gaseous thd, name: the neutral radical of the 2,2,6,6-tetramethyl-3,5-heptanedionato ligand; ωB97X-D3(BJ); zero-point energy 7.629 eV
a-InGaZnO4 model prepared by cooling at 3 K/ps, Ga atom (with a share of the trapped electrons; neighbours O at 1.88, 1.90, 1.98 and 2.01 Å; nearest metal In at 2.62 Å; 4.37 Å from the defect) at interstitial H (charge -1; as a hydroxyl; nearest metals Ga at 2.2 Å, In at 2.5 Å, Zn at 2.6 Å, Ga at 2.7 Å and Ga at 2.8 Å); LAK ΔSCF on r2SCAN geometries (remark: not checked against measurements; a learned potential made the glass; it may ionize in a larger cell; metals trap two of the electrons, and in HSE06 such forms are almost never as stable as charge +1; includes a lasting rearrangement of the glass; without the cell's charged background, about 0.2 eV higher per unit of positive charge); Ga 2p chemical shift in binding energy, referenced to the average of all Ga sites in the defect-free film -0.26 eV
β-Si3N4(0001) with 6.0 F and 6.0 NH per nm², etch step (*N)2(*NH)SiF + HF(g) + H2O(g) → (*N)2SiF2···*NH2 + H2O(g) (HF adding across the Si-N back bond (to *NH), with H2O as the proton's relay), 1.50 nm² cell; r2SCAN+rVV10 (remark: not checked against measurements); simultaneous adsorption energy of both reactant molecules (below zero when bound) -1.07 eV; ΣE(isolated products) − ΣE(isolated reactants) 0.14 eV; energy change on forming the adsorbed products from the separated reactants -0.23 eV; E_des of the gaseous product 0.37 eV
(Zn, Zr) co-doped layered hexagonal AlN with 12.5% Zn and 12.5% Zr on the cation sites, layers held flat, stress-free, one quasi-random Al36Zn6Zr6N48 cell; r2SCAN+rVV10 (remark: not checked against measurements); energy referenced to the wurtzite polymorph 169.3 meV per formula unit
Si–O bond cleavage in Si(OSiH3)2(OH)-OSiH3 (SiO2 cluster model) by acetic acid in aqueous solution, 3 further explicit waters, etchant at 1 mol/L, associative path; ωB97M-V/C-PCM//B3LYP-D4 (remark: this method missed its lab check); relative Gibbs energy of the pre-reactive complex (25 °C, separated reactants as zero) 20.3 kJ/mol; free energy of intermediate 1 (adduct) at 25 °C with respect to the separated reactants 89.1 kJ/mol; Gibbs free energy change from the separated reactants to the second intermediate, an adduct, at 25 °C 75.8 kJ/mol; ΔG(TS3, Si–O cleavage) vs. separated reactants at 25 °C 78.1 kJ/mol; Gibbs free energy change from the separated reactants to the product complex at 25 °C 59.7 kJ/mol
SiN(CH3)2 on Mo(321); r2SCAN+rVV10//rev-vdW-DF2 (remark: the same calculation in rev-vdW-DF2 missed its lab check); formation energy with CH4(g), NH3(g), SiH4(g) and H2(g) as reference species -0.94 eV
amorphous Al2O3 with 7.2 OH per nm², reaction O-H* + MoOF4 → O-MoOF3* + HF at a full inhibitor layer of bis(dimethylamino)dimethylsilane (bound by SiMe2(NMe2)2 + H* → SiC4H12N* + C2H7N; 1.8 per nm²), less one molecule per cell,, 1.11 nm² cell, gas at 10 Pa; transition-state theory on optB88-vdW//r2SCAN+rVV10 (remark: not checked against measurements; its electronic state is in doubt; one patch of a glass that a learned potential made; the slab has a lower form; with estimated vibrations); log10 of the reactive sticking probability at 400 °C 0.0
dehydrated amorphous SiO2 surface exposing strained silicon atoms and bearing 1.4 free OH groups per square nanometer, surface Si atom (bonded to 3 O, and to C of the adsorbate; 1.3 Å below the adsorbate-free surface's top heavy atom) beside reacted CF2 (inserted into a surface Si-O bond), coverage 0.69 per nm²; HSE06 ΔSCF on r2SCAN+rVV10 geometries (remark: its lab check passed, but had no case like this; one small patch, and a learned potential made the glass; the surface is metastable, as it has a lower form; other products may be lower); binding energy Eb of the silicon 2p3/2 level with respect to the vacuum level of the surface without adsorbates (calibrated to one measured line) 108.93 eV; ΔBE(Si 2p3/2) vs. the substrate peak 0.08 eV